Simulation summary

[rev-vdW-DF2] TiZr₂TaSe₈ (C2/m, no. 12): density of states within about 0.4 eV of the Fermi level = 0.378 states/eV per atom
[PET-OMat-S (machine-learned potential)] AuCu2Zn (Pmmm): volume = 14.0 Å³ per atom
[r2SCAN+rVV10] Ti5Te4 (I4/m), Cu substituting for Ti (12-fold site), 1 in 15: density of states within about 0.4 eV of the Fermi level = 0.766 states/eV per atom
[HSE06] SnGe2Si5 (P3m1): density of states within about 0.4 eV of the Fermi level = 0.069 states/eV per atom
[PBEsol] BaAl2O4 (P6322), Zr substituting for Al, 1 in 12: net spin moment of the cell = 1 μB, largest spin moment on one atom = 0.053 μB
[r2SCAN] MgLa2Sn8 (P4/mmm), neutral Sn vacancy (site 2 of 3), 33-atom cell: density of states within about 0.4 eV of the Fermi level = 0.516 states/eV per atom
[LDA] MgMoN₂ (112̄0) surface (P6₃/mmc, no. 194), 5.8 Å film: work function = 3.80 eV
[mBEEF] Sr2HFCl2 (P-4m2), Br substituting for Cl, 1 in 16 (remark: doubtful: it includes the strain energy of another functional's geometry): substitution energy = 0.61 eV
[PBE0] SrGe₂O₅ (C2/c, no. 15), germanium-site indium (6-fold site), 1 in 8: net spin moment of the cell = 1 μB
[r2SCAN] Ge₄Si₅C₃ (P3m1, no. 156), neutral silicon-site vacancy (site 4 of 5), 48-atom cell: density of states within about 0.4 eV of the Fermi level = 0.126 states/eV per atom
[PBEsol] Fe₄Ir₃Ni (C2/m, no. 12), iridium-site cobalt (next to 8 Fe and 4 Ni), 1 in 12 (remark: not the ground state): lattice constant a = 5.197 Å, lattice constant b = 5.194 Å, lattice constant c = 7.574 Å, mean distance from the doped site to its 12 nearest neighbours = 2.527 Å, change in volume per atom = -0.968 %
[HSE06] Zr₂Ir₃In₂ (R3̄m, no. 166), iridium-site platinum (11-fold site), 16.7% Pt: density of states within about 0.4 eV of the Fermi level = 0.232 states/eV per atom
[r2SCAN] SrCa₃Ag₄ (P4/mmm, no. 123): formation energy = -0.26 eV per atom
[PBEsol] Rb₂Li₂Zn₂TeS₃ (C2, no. 5) (remark: doubtful: it relaxed to a cell whose proportions differ from the given one's by over 8%): volume = 23.1 Å³ per atom
[PBEsol] CuMn₂Ge₂ (P2/c, no. 13): density of states within about 0.4 eV of the Fermi level = 0.597 states/eV per atom, spin polarisation near the Fermi level = -9.35 %, largest spin moment on one atom = 1.793 μB
[PET-MAD-S 1.6+D3(BJ) (machine-learned potential)] Mg₄Te₃S (Amm2, no. 38): volume = 31.3 Å³ per atom